First-principles data

DFT (LDA) run on Hf4Cd3PbN2 [No. 164] finished: bulk modulus B = 129 GPa
DFT-HSE06 run on Sn2GeO6 [No. 60] finished: calculated Eg^dir = 3.18 eV, bandgap calculated with spin–orbit coupling (SOC) = 3.18 eV